Simulation summary

AlW (space group P4/nmm) | DFT (PBEsol) | unit cell dimension a: 3.239 Å | cell length c: 5.803 Å | density ρ: 11.50 g/cm3 | mean nearest-neighbour (NN) spacing: 2.686 Å | minimum W–neighbor distance d_min: 2.665 Å
TiHf2S6 (space group P-3m1), biaxial ε∥ = -1%, (0001) plane | HSE06+D3 | unit cell dimension a: 3.513 Å | cell length c: 17.93 Å | density ρ: 5.175 g/cm3 | mean nearest-neighbour (NN) spacing: 2.485 Å | shortest Ti–neighbor distance in the first coordination shell: 2.437 Å | first-shell Ti bond distance (max.): 2.437 Å
AuAgY2Te (space group P-6m2), external pressure of 6 GPa | DFT (PBEsol) | unit cell dimension a: 4.466 Å | cell length c: 6.896 Å | density ρ: 8.506 g/cm3 | mean nearest-neighbour (NN) spacing: 2.885 Å | shortest Te–neighbor distance in the first coordination shell: 3.140 Å | first-shell Te bond distance (max.): 3.448 Å
Zn2Ge2P3Sb (space group C2) | hybrid DFT (HSE06) | unit cell dimension a: 12.37 Å | b-axis length: 5.619 Å | cell length c: 5.663 Å | density ρ: 4.628 g/cm3 | mean nearest-neighbour (NN) spacing: 2.384 Å | β (conventional cell): 116.5 °
Ba3GeO5 (space group P-43m) | DFT (r2SCAN) | unit cell dimension a: 5.570 Å | density ρ: 5.427 g/cm3 | mean nearest-neighbour (NN) spacing: 2.188 Å | mean nearest-neighbor distance dNN(O): 1.968 Å [measured: Ba3GeO5 (tetragonal): density = 5.79 g/cm³]
In2Te5 (space group C2/m), +2.25% uniaxial strain along [010] | r2SCAN+D3(BJ) | unit cell dimension a: 13.58 Å | b-axis length: 4.429 Å | cell length c: 9.851 Å | density ρ: 5.875 g/cm3 | mean nearest-neighbour (NN) spacing: 2.821 Å | shortest Te–neighbor distance in the first coordination shell: 2.743 Å
In4PAs3 (space group C2/m) | DFT (r2SCAN) | unit cell dimension a: 13.27 Å | b-axis length: 3.975 Å | cell length c: 6.899 Å | density ρ: 6.625 g/cm3 | mean nearest-neighbour (NN) spacing: 2.783 Å | β (conventional cell): 100.1 °
AgFrF5 (space group C2/m), biaxial ε∥ = +1%, (010) plane | DFT (r2SCAN) | unit cell dimension a: 11.34 Å | b-axis length: 4.209 Å | cell length c: 7.100 Å | density ρ: 5.340 g/cm3 | mean nearest-neighbour (NN) spacing: 2.136 Å | shortest F–neighbor distance in the first coordination shell: 1.909 Å